DFT results

- the reaction Ru(C6H6)(chd)* → Ru(C6H6)* + chd* on Ru(0001) precovered with 10.1 H per nm², 1.59 nm² cell, chd: 1,3-cyclohexadiene: RPBE//rev-vdW-DF2 (remark: the search may have missed a lower arrangement of the layer; only an estimate, as no saddle converged) energy of the transition state relative to the gas-phase reactant 6.04 eV